Simulation summary

crystal & space group & theory & remark & magnetic moment [μB per atom] \\
\hline
LaY(BO3)2 & Pmn21 & hybrid DFT (HSE06) & - & 0.00 \\
Sr2Mg2As3 & C2/m & r²SCAN+rVV10 & - & 0.00 \\
KAu3SnSi2Te6 & R3 & r²SCAN+rVV10 & - & 0.00 \\
cubic Na$_{16}$Ga$_4$GeTe$_{12}$ & I23 & DFT (r2SCAN) & - & 0.00 \\
zinc-blende RuC & - & DFT (PBEsol) & - & 0.00 \\
orthorhombic B$_3$ON$_2$F & P2$_1$2$_1$2$_1$ & r²SCAN+rVV10 & - & 0.00 \\
monoclinic Ba$_2$Sr$_2$AsPH$_2$ & P2$_1$/m & r²SCAN+rVV10 & - & 0.00 \\
tetragonal Si$_3$H$_4$ & I-42d & DFT (r2SCAN) & - & 0.00 \\
trigonal LuBiAlTe$_3$ & P-3m1 & r²SCAN+D4 & - & 0.00 \\
orthorhombic TaRu$_2$H & Immm & rev-vdW-DF2 & - & 0.00 \\
Cu2BeRe6Te3S8 & C2/c & DFT (r2SCAN) & - & 0.00 \\
cubic GeWO$_4$ & P2$_1$3 & r²SCANh & - & 0.00 \\
orthorhombic ordered Ga$_{0.5}$Al$_{0.5}$I$_2$ & P2$_1$2$_1$2$_1$ & DFT (r2SCAN) & - & 0.00 \\
monoclinic ordered K$_{0.5}$Na$_{0.5}$SbSe$_2$ & P2/c & r²SCAN+rVV10 & - & 0.00 \\
AlBr & Cmcm & r²SCAN+D4 & - & 0.00 \\
monoclinic ScMoO$_2$ & C2/c & r²SCAN+U & - & 0.00 \\
monoclinic Ba$_2$Ni$_2$Cu & Cm & DFT (r2SCAN) & - & 0.00 \\
tetragonal Pd$_4$Cu$_2$S & P4/mmm & DFT (r2SCAN) & - & 0.00 \\
rhombohedral YTh$_3$C$_2$As$_2$ & R-3m & DFT (PBEsol) & - & 0.00 \\
tetragonal Ga$_2$Se$_5$ & I4/m & HSEsol & - & 0.00 \\
Ni3Sn-type Ti$_3$In & - & DFT (PBEsol) & - & 0.00 \\
TiGeO4 & Cmmm & r²SCAN+rVV10 & - & 0.00 \\
orthorhombic CsSmHgTe$_3$ & Cmcm & r²SCAN+rVV10 & 4f moments left out & 0.00 \\
orthorhombic BaGa$_2$Sb$_2$ & Pnma & HSE06+D3 & - & 0.00 \\